Computed values

At the harmonic transition-state theory on r²SCAN+rVV10//rev-vdW-DF2 level, the surface reaction Ir(CH2CHCH2)3_ads → Ir(CH2CHCH2)2(CH2CCH2)_ads + H_ads on Ir(111) with 3.1 × 10¹⁴ cm⁻² of preadsorbed CH2CHCH2 (slab area 1.61 × 10⁻¹⁴ cm² per cell) (remark: the same calculation in rev-vdW-DF2 missed its lab check on clean surfaces' barriers; any barrier to entering the layer is left out; may be too fast, as any rise to the separated fragments isn't counted) shows a log10 of the reaction probability per collision from the gas (300 °C, if the layer doesn't block it) of 0.0. At the harmonic transition-state theory on RPBE//rev-vdW-DF2 level, N2H4* → NH2NH* + H* on Ru(10-15) with 2.2 trimethylenemethane units per nm² preadsorbed (1.35 nm² cell, tmm: trimethylenemethane) (remark: the layer has a lower arrangement that the search missed; counts from the reactant's rearranged layer; the search may have missed a lower arrangement of the layer; any barrier to entering the layer is left out) shows a log10 of the reaction probability per collision from the gas (300 °C, if the layer doesn't block it) of -0.5.